compound, space group, system, functional, computed band gap E_g [eV]
Sn4Ni2Co, C2/m, "(110) slab, film thickness 11.3 Å", r2SCAN, 0.0
SnPd5, Cmmm, "(100) slab, film thickness 8.0 Å", HSE06, 0.0